Computed values

formula  theory  remark  formation energy referenced to solid Ta and gas-phase CH4, NH3 and H2 [eV]
Ta((CH3)3CNH)N adsorbed on N-terminated ε-TaN(10-11)  r2SCAN+rVV10//rev-vdW-DF2  the same calculation in rev-vdW-DF2 missed its lab check  0.34